F₃ORu [P2₁2₁2₁, orthorhombic] was studied in r2SCAN (remark: without LO-TO splitting), where its highest-frequency Γ mode without LO–TO splitting equals 855 cm^-1.

Within r²SCAN+U and HSE06, Fe3O4 [Cmcm] is found to have a static εr of 43.4. Measurements on Fe3O4 (magnetite, Fd-3m) find a static permittivity of 20 (298 K, at 0.1-10 MHz).

Within r²SCAN + spin-orbit coupling, holes in the valence band of β-SeSn (remark: The undoped crystal's own electrons and holes change the coefficient by 10 μV/K or more up to 10¹⁸ per cm³ at 600 K and up to 10¹⁹ at 900 K, and the second set's often at heavier doping and lower temperature too. Those values hang on the gap, and on giving electrons and holes the same relaxation time. r2SCAN usually makes a gap too narrow. HSE06 gives these bands a gap of 0.45 eV) is found to have a thermopower at 600 K for a doping level of 1e+18 cm⁻³ of 221 uV/K, a thermopower at 600 K for a doping level of 1e+19 cm⁻³ of 289 uV/K, a thermopower at 600 K for a doping level of 1e+20 cm⁻³ of 158 uV/K and a thermopower at 600 K for a doping level of 1e+21 cm⁻³ of 50 uV/K.

Ca2VO4Cl [Pbcm] (at 600 K) was studied in r2SCAN, where its force from third-order IFCs as % of that from second-order IFCs at classical thermal displacements equals 22, its percent of heat-carrying phonon scattering due to four-phonon processes equals 21 and its coherence contribution to lattice thermal conductivity in percent equals 47.